Simulation summary

| formula | space group | system | theory | magnetization M [μB per atom] |
|---|---|---|---|---|
| Eu$_2$Pd$_2$Ag | C2/c, #15 | - | HSE12 | 2.85 |
| CuRuFeAl | F-43m | - | PBEsol+SOC | 0.70 |
| Fe$_2$Co$_5$Ni$_3$ | C2/m, #12 | - | DFT (r2SCAN) | 1.63 |
| ScBiFe$_2$O$_6$ | R3, #146 | AFM stacking of FM (0001) layers | rVV10+U | 0.00 |